Calculated properties

In4N3BrCl2 [Cm] / DFT (PBEsol) (remark: doubtful: the cell and its end members may not have kept one structure) / enthalpy of mixing ΔH_mix from the Cm end members In4N3Cl3 and In4N3Br3 -1.053 meV atom⁻¹